Simulation summary

triclinic As1 Bi1 Ge2 P2 Sn2 Zn2 in P1, 1 + 1 superlattice
functional: DFT-PBEsol
formation energy per atom: 0.04 eV/atom

hexagonal Ga2 Pt4 V1 Zr1 in P6̄m2, 1 + 1 superlattice
functional: WC
remark: doubtful: it includes the strain energy of another functional's geometry
formation energy per atom: -0.72 eV/atom

Al2SbAs in P-3m1, 2 + 2 superlattice
functional: DFT (r2SCAN)
formation energy per atom: -0.11 eV/atom

RhAl2Cu2 in P4/n, 2 + 2 superlattice
functional: MACE-MPA-0 (machine-learned potential)
formation energy per atom: -0.41 eV/atom

trigonal ordered Hf₀.₅Zr₀.₅CuGa in P3̄m1, 1 + 1 superlattice
functional: DFT (r2SCAN)
formation energy per atom: -0.46 eV/atom

Pt2Cu3Au3 in P2/m, 1 + 1 superlattice
functional: AM05
remark: doubtful: it includes the strain energy of another functional's geometry
formation energy per atom: -0.07 eV/atom

AgCuAuInBi2 in Pmm2, 1 + 1 superlattice
functional: PET-OMat-S (machine-learned potential)
formation energy per atom: 0.04 eV/atom

HfTiPd6 in P4/mmm, 2 + 2 superlattice
functional: hybrid DFT (HSE06)
remark: doubtful: it includes the strain energy of another functional's geometry
formation energy per atom: -0.90 eV/atom

orthorhombic As2 Ga2 In1 Sb1 in Imm2
functional: PET-MAD-S 1.6 (machine-learned potential)
formation energy per atom: -0.32 eV/atom

tetragonal Al6 Bi1 Sb1 Te4 in P4/nmm, 2 + 2 superlattice
functional: BEEF-vdW
remark: doubtful: it includes the strain energy of another functional's geometry
formation energy per atom: -0.05 eV/atom

tetragonal In2 Pb1 Sr1 Zn1 in I4mm
functional: GAM
remark: doubtful: it includes the strain energy of another functional's geometry
formation energy per atom: 0.12 eV/atom

monoclinic As2 La1 Te2 Y1 in P2₁/m, 2 + 2 superlattice
functional: DFT (r2SCAN)
formation energy per atom: -1.41 eV/atom